Simulation summary

compound & space group & functional & remark & energy relative to the Pmmn structure [meV/atom] \\
\hline
rhombohedral Au2InSn & R-3m & RPA@r2SCAN & doubtful: it includes the strain energy of another functional's geometry & 79.66 \\